Computed values

CsTi3Bi5 (P6/mmm, hexagonal)
functional: BLYP
orientation-averaged shear modulus G: 8.29 GPa
tensile modulus (isotropic): 21.6 GPa
isotropic Poisson's ratio: 0.305
C11: 56.9 GPa
C12: 25.9 GPa
C13: 7.2 GPa

rock salt palladium hydride
functional: SCAN
orientation-averaged shear modulus G: 39.0 GPa
tensile modulus (isotropic): 110 GPa
isotropic Poisson's ratio: 0.406
C11: 220 GPa
C12: 183 GPa
C13: 183 GPa